tungsten titanium oxide WTiO$_4$ (space group P2$_1$, #4), (0 0 1)-oriented surface, 10.1 Å slab by HSE06 hybrid DFT (remark: doubtful: it includes the strain energy of another functional's geometry) => surface formation energy 1.25 J m⁻²
intermetallic PtAu$_3$ (space group I4/mmm, #139), (1 0 0)-oriented surface, 8.2 Å slab by DFT (PBEsol) => surface formation energy 1.46 J m⁻²